According to r2SCAN meta-GGA, HfPt9Zn2 in P4/mmm has an imaginary dielectric function ε2 (interband only) at 0.5 eV of 50, an imaginary dielectric function ε2 (interband only) at 0.75 eV of 40, an imaginary dielectric function ε2 (interband only) at 1 eV of 39, an imaginary dielectric function ε2 (interband only) at 1.25 eV of 29, an imaginary dielectric function ε2 (interband only) at 1.5 eV of 23 and an imaginary dielectric function ε2 (interband only) at 2 eV of 29.

At the r2SCAN meta-GGA level, AgAl3 in P2/c shows an imaginary dielectric function ε2 (interband only) at 0.5 eV of 146, an imaginary dielectric function ε2 (interband only) at 0.75 eV of 86, an imaginary dielectric function ε2 (interband only) at 1 eV of 51, an imaginary dielectric function ε2 (interband only) at 1.25 eV of 35, an imaginary dielectric function ε2 (interband only) at 1.5 eV of 29 and an imaginary dielectric function ε2 (interband only) at 2 eV of 26.

According to r2SCAN meta-GGA, MgIn₈Sn₂ in P4/mmm, no. 123 has an imaginary dielectric function ε2 (interband only) at 0.5 eV of 249, an imaginary dielectric function ε2 (interband only) at 0.75 eV of 139, an imaginary dielectric function ε2 (interband only) at 1 eV of 82, an imaginary dielectric function ε2 (interband only) at 1.25 eV of 56, an imaginary dielectric function ε2 (interband only) at 1.5 eV of 40 and an imaginary dielectric function ε2 (interband only) at 2 eV of 20.

According to r2SCAN meta-GGA, AuSn in P2₁/m, no. 11 has an imaginary dielectric function ε2 (interband only) at 0.5 eV of 91, an imaginary dielectric function ε2 (interband only) at 0.75 eV of 60, an imaginary dielectric function ε2 (interband only) at 1 eV of 41, an imaginary dielectric function ε2 (interband only) at 1.25 eV of 31, an imaginary dielectric function ε2 (interband only) at 1.5 eV of 25 and an imaginary dielectric function ε2 (interband only) at 2 eV of 18.

According to r2SCAN meta-GGA, Ti₃FeRu₄ in P4/mmm, no. 123 has an imaginary dielectric function ε2 (interband only) at 0.5 eV of 26, an imaginary dielectric function ε2 (interband only) at 0.75 eV of 19, an imaginary dielectric function ε2 (interband only) at 1 eV of 14, an imaginary dielectric function ε2 (interband only) at 1.25 eV of 18, an imaginary dielectric function ε2 (interband only) at 1.5 eV of 25 and an imaginary dielectric function ε2 (interband only) at 2 eV of 38.

According to r2SCAN meta-GGA, LiB₁₅ in Imma, no. 74 has an imaginary dielectric function ε2 (interband only) at 0.5 eV of 0.03, an imaginary dielectric function ε2 (interband only) at 0.75 eV of 0.09, an imaginary dielectric function ε2 (interband only) at 1 eV of 0.07, an imaginary dielectric function ε2 (interband only) at 1.25 eV of 0.33, an imaginary dielectric function ε2 (interband only) at 1.5 eV of 0.77 and an imaginary dielectric function ε2 (interband only) at 2 eV of 2.4.

According to r2SCAN meta-GGA, CaN₂ in I4/mmm, no. 139 has an imaginary dielectric function ε2 (interband only) at 0.5 eV of 1.6, an imaginary dielectric function ε2 (interband only) at 0.75 eV of 8.8, an imaginary dielectric function ε2 (interband only) at 1 eV of 14, an imaginary dielectric function ε2 (interband only) at 1.25 eV of 19, an imaginary dielectric function ε2 (interband only) at 1.5 eV of 39 and an imaginary dielectric function ε2 (interband only) at 2 eV of 9.3.

At the r2SCAN meta-GGA level, CeRuIn₂ in Cmcm, no. 63 shows an imaginary dielectric function ε2 (interband only) at 0.5 eV of 37, an imaginary dielectric function ε2 (interband only) at 0.75 eV of 26, an imaginary dielectric function ε2 (interband only) at 1 eV of 29, an imaginary dielectric function ε2 (interband only) at 1.25 eV of 25, an imaginary dielectric function ε2 (interband only) at 1.5 eV of 25 and an imaginary dielectric function ε2 (interband only) at 2 eV of 22.

According to r2SCAN meta-GGA, Sc₄RuRh₂Sn in R-3m, no. 166 has an imaginary dielectric function ε2 (interband only) at 0.5 eV of 100, an imaginary dielectric function ε2 (interband only) at 0.75 eV of 64, an imaginary dielectric function ε2 (interband only) at 1 eV of 34, an imaginary dielectric function ε2 (interband only) at 1.25 eV of 19, an imaginary dielectric function ε2 (interband only) at 1.5 eV of 13 and an imaginary dielectric function ε2 (interband only) at 2 eV of 9.3.

According to r2SCAN meta-GGA, CaY₄Ag₅ in P4/mmm, no. 123 has an imaginary dielectric function ε2 (interband only) at 0.5 eV of 89, an imaginary dielectric function ε2 (interband only) at 0.75 eV of 47, an imaginary dielectric function ε2 (interband only) at 1 eV of 19, an imaginary dielectric function ε2 (interband only) at 1.25 eV of 8.8, an imaginary dielectric function ε2 (interband only) at 1.5 eV of 6.4 and an imaginary dielectric function ε2 (interband only) at 2 eV of 5.1.

At the r2SCAN meta-GGA level, Sc₂RuAl in P4/mmm, no. 123 shows an imaginary dielectric function ε2 (interband only) at 3 eV of 18 and an imaginary dielectric function ε2 (interband only) at 5 eV of 8.8.

According to r²SCAN+rVV10, Sr₃Y₃MgS₈ in R-3m, no. 166 has an imaginary dielectric function ε2 (interband only) at 0.5 eV of 0.40, an imaginary dielectric function ε2 (interband only) at 0.75 eV of 0.07, an imaginary dielectric function ε2 (interband only) at 1 eV of 0.03, an imaginary dielectric function ε2 (interband only) at 1.25 eV of 0.03, an imaginary dielectric function ε2 (interband only) at 1.5 eV of 0.59 and an imaginary dielectric function ε2 (interband only) at 2 eV of 0.18.

At the r2SCAN meta-GGA level, Ta₅W₂ in R-3m, no. 166 shows an imaginary dielectric function ε2 (interband only) at 0.5 eV of 84, an imaginary dielectric function ε2 (interband only) at 0.75 eV of 64, an imaginary dielectric function ε2 (interband only) at 1 eV of 30, an imaginary dielectric function ε2 (interband only) at 1.25 eV of 16, an imaginary dielectric function ε2 (interband only) at 1.5 eV of 13 and an imaginary dielectric function ε2 (interband only) at 2 eV of 16.

According to r2SCAN meta-GGA, InGa₂Sn in Pmmn, no. 59 has an imaginary dielectric function ε2 (interband only) at 3 eV of 6.0 and an imaginary dielectric function ε2 (interband only) at 5 eV of 2.3.

At the r2SCAN meta-GGA level, TiW₂ in Fmmm, no. 69 shows an imaginary dielectric function ε2 (interband only) at 3 eV of 18 and an imaginary dielectric function ε2 (interband only) at 5 eV of 19.

At the r2SCAN meta-GGA level, ScRuIrSn in F-43m, no. 216 shows an imaginary dielectric function ε2 (interband only) at 0.5 eV of 23, an imaginary dielectric function ε2 (interband only) at 0.75 eV of 17, an imaginary dielectric function ε2 (interband only) at 1 eV of 18, an imaginary dielectric function ε2 (interband only) at 1.25 eV of 23, an imaginary dielectric function ε2 (interband only) at 1.5 eV of 27 and an imaginary dielectric function ε2 (interband only) at 2 eV of 25.

At the r2SCAN meta-GGA level, Hf₁₀Ga₃Sb₃ in P-62m, no. 189 shows an imaginary dielectric function ε2 (interband only) at 0.5 eV of 46, an imaginary dielectric function ε2 (interband only) at 0.75 eV of 35, an imaginary dielectric function ε2 (interband only) at 1 eV of 24, an imaginary dielectric function ε2 (interband only) at 1.25 eV of 25, an imaginary dielectric function ε2 (interband only) at 1.5 eV of 24 and an imaginary dielectric function ε2 (interband only) at 2 eV of 21.

According to r2SCAN meta-GGA, La₂TiPt₄Si₃ in P-4m2, no. 115 has an imaginary dielectric function ε2 (interband only) at 0.5 eV of 60, an imaginary dielectric function ε2 (interband only) at 0.75 eV of 42, an imaginary dielectric function ε2 (interband only) at 1 eV of 26, an imaginary dielectric function ε2 (interband only) at 1.25 eV of 16, an imaginary dielectric function ε2 (interband only) at 1.5 eV of 17 and an imaginary dielectric function ε2 (interband only) at 2 eV of 15.

At the r2SCAN meta-GGA level, MgMn₄P₂ in Cmmm, no. 65 shows an imaginary dielectric function ε2 (interband only) at 0.5 eV of 21, an imaginary dielectric function ε2 (interband only) at 0.75 eV of 37, an imaginary dielectric function ε2 (interband only) at 1 eV of 23, an imaginary dielectric function ε2 (interband only) at 1.25 eV of 26, an imaginary dielectric function ε2 (interband only) at 1.5 eV of 22 and an imaginary dielectric function ε2 (interband only) at 2 eV of 20.

According to r2SCAN meta-GGA, HfZrMoPd in F-43m, no. 216 has an imaginary dielectric function ε2 (interband only) at 0.5 eV of 84, an imaginary dielectric function ε2 (interband only) at 0.75 eV of 74, an imaginary dielectric function ε2 (interband only) at 1 eV of 65, an imaginary dielectric function ε2 (interband only) at 1.25 eV of 60, an imaginary dielectric function ε2 (interband only) at 1.5 eV of 36 and an imaginary dielectric function ε2 (interband only) at 2 eV of 21.

According to r2SCAN meta-GGA, Ca₈Pd₂Bi in C2/m, no. 12 has an imaginary dielectric function ε2 (interband only) at 3 eV of 5.8 and an imaginary dielectric function ε2 (interband only) at 5 eV of 4.1.

At the r2SCAN meta-GGA level, ZrPdP in Pnma, no. 62 shows an imaginary dielectric function ε2 (interband only) at 0.5 eV of 51, an imaginary dielectric function ε2 (interband only) at 0.75 eV of 29, an imaginary dielectric function ε2 (interband only) at 1 eV of 19, an imaginary dielectric function ε2 (interband only) at 1.25 eV of 16, an imaginary dielectric function ε2 (interband only) at 1.5 eV of 18 and an imaginary dielectric function ε2 (interband only) at 2 eV of 21.

At the r2SCAN meta-GGA level, LaMgAuZn in F-43m, no. 216 shows an imaginary dielectric function ε2 (interband only) at 0.5 eV of 54, an imaginary dielectric function ε2 (interband only) at 0.75 eV of 36, an imaginary dielectric function ε2 (interband only) at 1 eV of 33, an imaginary dielectric function ε2 (interband only) at 1.25 eV of 43, an imaginary dielectric function ε2 (interband only) at 1.5 eV of 41 and an imaginary dielectric function ε2 (interband only) at 2 eV of 12.

At the r2SCAN meta-GGA level, ZnIn2Ga in R3m shows an imaginary dielectric function ε2 (interband only) at 0.5 eV of 65, an imaginary dielectric function ε2 (interband only) at 0.75 eV of 41, an imaginary dielectric function ε2 (interband only) at 1 eV of 38, an imaginary dielectric function ε2 (interband only) at 1.25 eV of 51, an imaginary dielectric function ε2 (interband only) at 1.5 eV of 45 and an imaginary dielectric function ε2 (interband only) at 2 eV of 27.

According to r2SCAN meta-GGA, BaPdIn in P2₁3, no. 198 has an imaginary dielectric function ε2 (interband only) at 0.5 eV of 40, an imaginary dielectric function ε2 (interband only) at 0.75 eV of 18, an imaginary dielectric function ε2 (interband only) at 1 eV of 18, an imaginary dielectric function ε2 (interband only) at 1.25 eV of 18, an imaginary dielectric function ε2 (interband only) at 1.5 eV of 14 and an imaginary dielectric function ε2 (interband only) at 2 eV of 17.

At the r2SCAN meta-GGA level, Mg₂Pd₄Pt₂P in I4/mmm, no. 139 shows an imaginary dielectric function ε2 (interband only) at 0.5 eV of 51, an imaginary dielectric function ε2 (interband only) at 0.75 eV of 49, an imaginary dielectric function ε2 (interband only) at 1 eV of 44, an imaginary dielectric function ε2 (interband only) at 1.25 eV of 35, an imaginary dielectric function ε2 (interband only) at 1.5 eV of 26 and an imaginary dielectric function ε2 (interband only) at 2 eV of 14.

According to r2SCAN meta-GGA, VNi₁₂Ge₃ in P4/mmm, no. 123 has an imaginary dielectric function ε2 (interband only) at 3 eV of 13 and an imaginary dielectric function ε2 (interband only) at 5 eV of 7.8.

At the r²SCAN+rVV10 level, TaNi₂Te₂S in P2₁/m, no. 11 shows an imaginary dielectric function ε2 (interband only) at 3 eV of 13 and an imaginary dielectric function ε2 (interband only) at 5 eV of 7.8.

At the r2SCAN meta-GGA level, Nb₆AlSb in Pm-3, no. 200 shows an imaginary dielectric function ε2 (interband only) at 3 eV of 22 and an imaginary dielectric function ε2 (interband only) at 5 eV of 11.

At the r2SCAN meta-GGA level, W12SiB6 in Im-3 shows an imaginary dielectric function ε2 (interband only) at 3 eV of 19 and an imaginary dielectric function ε2 (interband only) at 5 eV of 15.

According to r²SCAN+rVV10, Co₂SbTe₂ in P6₃/mmc, no. 194 has an imaginary dielectric function ε2 (interband only) at 3 eV of 13 and an imaginary dielectric function ε2 (interband only) at 5 eV of 8.8.

According to r2SCAN meta-GGA, BiCrS2 in R-3m has an imaginary dielectric function ε2 (interband only) at 0.5 eV of 0.03, an imaginary dielectric function ε2 (interband only) at 0.75 eV of 0.00, an imaginary dielectric function ε2 (interband only) at 1 eV of 1.1, an imaginary dielectric function ε2 (interband only) at 1.25 eV of 4.7, an imaginary dielectric function ε2 (interband only) at 1.5 eV of 5.8 and an imaginary dielectric function ε2 (interband only) at 2 eV of 11.